Computed values

[r2SCAN] B6P (R-3m): cell volume per atom = 9 Å³/atom
[r2SCAN+rVV10] GeTaS4 (P21/m): cell volume per atom = 20 Å³/atom
[r2SCAN] V2FeIr (P42/mmc): cell volume per atom = 13 Å³/atom
[r2SCAN] Ni3Pt4 (Immm): cell volume per atom = 13 Å³/atom
[r2SCAN] YPaO4 (P4/mmm): cell volume per atom = 13 Å³/atom
[r2SCAN] In3SnGeBiAs2 (R3m): cell volume per atom = 31 Å³/atom
[r2SCAN] Ti4Fe3Cu (Im-3m), spin-restricted: cell volume per atom = 13 Å³/atom
[r2SCAN] Rh3F4 (Cmmm): cell volume per atom = 13 Å³/atom